First-principles data

PET-OMat-S+D3(BJ) (machine-learned potential) gives In3Ga2Al2Sb7 (R3m) a bulk modulus of 44 GPa.
rVV10 predicts that ReMo2S5Te (Cm) has a bulk modulus of 49 GPa.
PBEsol predicts that Ru4PtNi (Cmmm) has a bulk modulus of 302 GPa.
HSE06 predicts that ScMgPt2Al (I-4m2) has a bulk modulus of 119 GPa.
HSE03 gives Sc3Pd2Ag (P4/mmm) a bulk modulus of 102 GPa.
PBEsol predicts that Cd2SiGeN4 (I-4) has a bulk modulus of 174 GPa.
PET-OMAD-S (machine-learned potential) predicts that Sc2HfN3 (Immm) has a bulk modulus of 211 GPa.
PET-OMat-S (machine-learned potential) predicts that MgCu4Zn (F-43m) has a bulk modulus of 100 GPa.
HSE06 gives Sc4Au6CuAg (I4mm) a bulk modulus of 119 GPa.
SevenNet-0 (machine-learned potential) gives BaSr2Au3O6 (C2/m) a bulk modulus of 54 GPa.
EAM (force field) gives NiCo3 (Pmmm) a bulk modulus of 178 GPa.
PBEsol predicts that InGaScAsS3 (Cm) has a bulk modulus of 26 GPa.
SevenNet-l3i5 (machine-learned potential) gives VNi (P2/m) a bulk modulus of 217 GPa.
PBEsol predicts that FeRu2Al (R-3m) has a bulk modulus of 240 GPa.
PET-OMAD-S (machine-learned potential) predicts that NbMo3 (P4/mmm) has a bulk modulus of 233 GPa.
PBEsol predicts that Zr2NbB6 (P6/mmm) has a bulk modulus of 266 GPa.